Calculated properties

compound & symmetry & system & functional & remark & result \\
\hline
amorphous In-Ga-Zn oxide (In:Ga:Zn = 4:1:1) & - & O atom (bonded to 4 In at 2.12 to 2.35 Å), defect-free, quenched sample 5 & LAK on r²SCAN geometries & such values missed their lab check; a learned potential made the glass & oxygen-17 quadrupolar coupling C_Q 1.67 MHz \\
the reaction Al(iPr-amd)(C2H5)* → Al(C2H5)* + iPr-amd* on Al-terminated Ni2Al3(10-11) & - & iPr-amd: N,N'-diisopropylacetamidinate & RPBE//rev-vdW-DF2 & this method puts whole depositions too far uphill & energy change of the surface reaction, each species adsorbed on its own -0.80 eV \\
polar Pca2₁ Hf$_{0.5}$Zr$_{0.5}$O$_{2}$ containing Al on 6.25% of cation sites together with compensating O-site vacancies on 1.56% of O sites & - & Hf$_{15}$Zr$_{15}$Al$_{2}$O$_{63}$ SQS (one configuration), (001) film strained biaxially by +1%, collective polarization reversal with role reversal of polar and spacer layers & r²SCAN+rVV10 & this method missed its lab check; real films switch at far lower fields & intrinsic coercive field from the maximum slope of the switching path, forward 18.9 MV/cm; intrinsic coercive field from the maximum slope of the switching path, backward 14.7 MV/cm \\
gallium zinc oxide (amorphous, 5 Ga per 1 Zn) & - & O atom (bonded to 2 Ga and 1 Zn; 3.94 Å from the defect) at interstitial H (charge -1; as a hydroxyl; nearest metals Ga at 2.4 Å, Ga at 2.5 Å, Ga at 2.5 Å, Ga at 2.7 Å and Ga at 2.9 Å) & r²SCAN & not checked against measurements; a learned potential made the glass; metals trap two of the electrons; includes a lasting rearrangement of the glass; without the cell's charged background, about 0.2 eV higher per unit of positive charge; with the core hole its sign may differ & initial-state O 1s core-level shift (CLS) from the mean O binding energy in the defect-free film -0.38 eV; initial-state contribution to the O 1s binding energy shift, referenced to the same atom with no defect present -0.09 eV \\
cluster of 2 iron atoms on a silanized, (101)-oriented α-cristobalite SiO$_{2}$ substrate with 2.4 trimethylsilyloxy and 2.4 OH groups per square nanometre & - & most stable of the structures adsorbed flat & r²SCAN+rVV10 & may include a change of the surface itself; an atom lies within the surface; the flat form isn't level & r$_{min}$(Fe-Fe) within the cluster 2.12 angstrom; shortest distance to a surface O atom 2.22 angstrom; net atomic charge summed over the cluster, Bader method 0.27 e; sum of the Hirshfeld spin moments of the cluster atoms 6.0 μB; E$_{adh}$ (vs. isolated cluster at its as-adsorbed geometry, positive if bound) 1.10 eV \\
free-standing ZrO$_{2}$ slab (parent phase: tetragonal P42/nmc, orientation: (101), cation layers: 6) & - & indexed on a 3.6 × 3.6 × 5.2 Å cell, with 2 H2O taken up on each face, doped with 1 Ge for Zr per 45 Å² cell, dopants in the second cation layer & LDA on r²SCAN+rVV10 geometries & not checked against measurements; sensitive to the arrangement of H & doping-induced change in the vacuum level difference (dopant-side surface minus opposite surface) 0.24 eV \\
hafnon (hafnium orthosilicate) & - & Si$_{Hf}$-H$_{i}$ pair, charge +2, spin 1/2, about C1 symmetry, nucleus: Hf with 8 O at 2.05 to 2.56 Å, 2.15 Å from the atom with the most spin & r²SCAN on HSE06 geometries & the isotropic part lacks core polarization & Hf-177 isotropic HFCC -15.0 MHz; ¹⁷⁷Hf dipolar HFC A$_{dip}$ (A∥ = A$_{iso}$ + 2A_dip) 0.53 MHz \\
H/Si(100)-(2×1) with H-Si-Si-H dimers & - & etch step F2(g) → F (on the site's neighbour Si) + F (on the site's own Si), with the surface's Si-Si parted (the first reaction of F2 near the Si-Si dimer bond of (*Si)2(*SiH)SiH; doped with As; As in place of a subsurface Si, two bonds from the site), in-plane cell area of 1.18 nm² & HSE06-D3(BJ)//r²SCAN+rVV10 & a state is metallic, and so sensitive to the k-mesh; for very heavy doping, and the dopant's effect is uncertain by about 0.1 eV; its electronic state is in doubt; its k-points omit Γ, so the gap may be too wide & computed band gap of the thin slab with adsorbed products, including surface states 0.12 eV \\
zirconium(IV) sulfide & P$\bar{3}$m1 & 1T polytype, shear on the (0001) plane along [2$\bar{1}$$\bar{1}$0], all other stress components relaxed & optB88-vdW & the indices depend on the axes' setting, which may be turned 180° about c from the usual one & shear stress based on instantaneous area at a shear strain γ of 1.4% 0.13 GPa; shear stress based on instantaneous area at a shear strain γ of 3.5% 0.30 GPa; shear stress based on instantaneous area at a shear strain γ of 7% 0.48 GPa; shear stress based on instantaneous area at a shear strain γ of 8.8% 0.51 GPa; shear stress based on instantaneous area at a shear strain γ of 10.5% 0.50 GPa; shear stress based on instantaneous area at a shear strain γ of 14% 0.40 GPa \\
non-crystalline In–Ga–Zn oxide with [In]:[Ga]:[Zn] = 1:1:4 & - & Zn atom (bonded to 4 O; 3.74 Å from the defect) at an O vacancy (charge 0; the missing O was bonded to 4 Zn; nearest metals Zn at 1.6 Å, Zn at 1.7 Å, Zn at 1.8 Å, Zn at 1.8 Å and Ga at 3.5 Å) & r²SCAN & not checked against measurements; a learned potential made the glass; with the core hole its sign may differ & initial-state Zn 1s core-level shift (CLS) from the mean Zn binding energy in the defect-free film -0.54 eV; initial-state contribution to the Zn 1s binding energy shift, referenced to the same atom with no defect present 0.01 eV \\
InGaZnO$_{4}$ (amorphous) & - & one N2 molecule, one amorphous cell, at the diffusion path's bottleneck, nearest atom 0.66 Å from its center in the gas-free matrix, minimum penetrant–matrix distance N–Zn 2.24 Å & PBE0-D3(BJ) on r²SCAN+rVV10 geometries & not checked against measurements; a learned potential made the glass; bonds of the glass change; one of the path's saddles is unconfirmed, so the barrier may be too low; a lower path may be missing & permeation energy barrier ΔE$_{perm}$ (top of the easiest pathway through the glass, with the free gas as zero) 3.92 eV; migration barrier from the lowest-energy site to the highest saddle point on the most favorable path through the glass 2.56 eV \\
bare monoclinic ZrO2(001) & - & ordered monolayer of the sulfonic acid C8H18O3S (R-SO3H → RSO3* + H*, R = octyl, H* on a surface anion), 3.73 molecules per nm², 1 per cell & rev-vdW-DF2 & not checked against measurements; the surface may rebuild to a lower form & monolayer formation energy per molecule from the uncoated substrate and the vapor (negative values favorable) -3.31 eV; SAM formation energy per area vs the unfunctionalized surface and gas-phase precursor (favorable when negative) -12.3 eV/nm² \\
substitutional Hf on the Mo site with an adjacent H adatom in freestanding single-layer 2H-MoSe$_{2}$ & - & - & r²SCAN+rVV10 & the same atoms are lower as another defect; such values missed their lab check & charge-state transition level (-/0) referenced to the VBM 0.57 eV; charge-state transition level (-/0) under the CBM 1.00 eV; (0/-1) charge transition level relative to the vacuum level -5.01 eV \\
hydroxylated (0001) surface of wurtzite ZnO with 5.6 bridging OH groups per nm² & - & N atom (in C4H12InN2; bonded to 2 C and In) of the adsorbed product of the step O-H* + In(NMe2)3 → O-In(NMe2)2* + HNMe2, surface coverage 0.92 nm⁻² & r²SCAN ΔSCF on r²SCAN+rVV10 geometries & not checked against measurements; the slab has an unscreened polarization field; the product may have lower forms & core-level N 1s binding-energy shift (relative to N bonded to 2 C and In in gaseous In(NMe2)3) -2.77 eV; initial-state part of the N 1s shift (relative to N bonded to 2 C and In in gaseous In(NMe2)3) -2.01 eV; final-state (screening) part of the N 1s shift (relative to N bonded to 2 C and In in gaseous In(NMe2)3) -0.76 eV \\
gaseous Cr(C6H6)(CO)2 & - & name: (benzene)dicarbonylchromium & binary-encounter-Bethe (BEB) theory on G0W0 levels//ωB97X-D3(BJ) & not checked against measurements; a ground state's spin is unsure & 50 eV total electron ionisation (EI) cross-section 23.3 Å²; 70 eV total electron ionisation (EI) cross-section 25.0 Å²; 100 eV total electron ionisation (EI) cross-section 24.8 Å²; 200 eV total electron ionisation (EI) cross-section 20.4 Å²; 500 eV total electron ionisation (EI) cross-section 12.4 Å²; 1000 eV total electron ionisation (EI) cross-section 7.61 Å² \\
indium zinc oxide (amorphous, 1 In per 2 Zn) & - & O atom (neighbours Zn at 1.97 Å (which has 4 O), Zn at 1.98 Å (4 O), Zn at 2.02 Å (4 O), In at 2.16 Å (6 O)), pristine, quenched model 3, 1 eV broadening, energies calibrated against the measured ZnO peak & r²SCAN with half a core hole & such values missed their lab check; a learned potential made the glass & oxygen K-edge XAS onset (0.25 Mb cross-section threshold) 531.76 eV; O K-edge XAS centroid (528–548 eV) 538.77 eV; O K-edge NEXAFS peak position (1st of 3) 534.5 eV; photon energy of O K-edge absorption peak 2 of 3 538.1 eV; energy of the 3rd of 3 absorption maxima at the oxygen K edge 544.1 eV \\